Simulation summary

crystal, space group, case, theory, remark, result, experiment
VCo3Al2, P4/mmm, on the lattice of ZrCo3Al2, SevenNet-0 (machine-learned potential), without LO-TO splitting, highest Γ-point phonon frequency 263 cm-1, -
AgSc2P2O, No. 12, -, r2SCAN+D3(BJ)-ATM, -, E_f -1.7 eV/atom, -
GaCuSe2, No. 156, in the CuInSe2 lattice, optB88-vdW, -, D(E) averaged from about 0.2 eV below to about 0.2 eV above EF 0.246 states/eV per atom, -
PtTi2S2Se4, No. 156, in the Sn2PtS2Se4 lattice, GAM, -, D(E) averaged from about 0.2 eV below to about 0.2 eV above EF 0.542 states/eV per atom, -
Li4HF3, No. 221, +1.5% shear deformation between [110] and [001], DFT (PBEsol), -, energy relative to the unstrained structure 0.327 meV atom⁻¹; shearing stress 0.865 GPa, -
PdMoTiZr, No. 216, in the ZrTiMoCu lattice, HSE06 hybrid DFT, -, calculated electronic band gap 0.0 eV, -
GeSi2C3, No. 156, -, optB88-vdW, -, E_f 0.0 eV/atom, -
SnS2, No. 166, ε_biax = -0.8% in the (0001) plane, N12-SX, -, calculated electronic band gap 2.3 eV, "unstrained SnS2 (CdI2 type, P-3m1): band gap = 2.22 eV (single crystal, 300 K, indirect, allowed transitions, optical absorption)"